First-principles data

At the PBEsol+SOC level, Ta2FeCoNi4 [Cmmm] (remark: doubtful: it includes the strain energy of another functional's geometry) shows an energy of mixing from TaCoNi2 and TaFeNi2 in the I4/mmm structure of 5.908 meV/atom.